Calculated properties

Q: What does PBEsol give for RbKSn2O3 (R-3m)?
A: The hole effective mass mh* harmonically averaged over directions is 0.227 mₑ.

Q: What does PBEsol give for the (10-10) surface of Hf2S (P63/mmc) (5.8 Å film)?
A: The surface energy per unit area is 2.21 J m-2.